DFT results

Q: What does DFT-PBEsol give for Nb-site Cr impurity at the edge dislocation (b = 1/2⟨111⟩) in Nb (Im-3m) (Burgers vector 1/2⟨111⟩, line along ⟨112⟩, glide plane (110), one defect per 8.0 Å of line)?
A: The Cr nearest-neighbour distance at the dislocation core is 2.39 Å, the Löwdin charge on Cr at the dislocation core is 0.33 e, the core-centre distance of the minimum-energy site is 0.9 Å and the excess Voronoi cell volume at its preferred segregation site in the solute-free core is -3.1 %.